orthorhombic TiRb$_{2}$O$_{3}$ (Cmcm); r²SCAN; density: 4.23 g/cm³; energy above competing phases: -38 meV/atom; cohesive energy: 5.07 eV/atom
tetragonal Be$_{2}$Pd$_{3}$ (I4/mmm); r²SCAN; density: 9.44 g/cm³; energy above competing phases: -7 meV/atom; cohesive energy: 4.53 eV/atom; states at Fermi level: 0.25 per eV per atom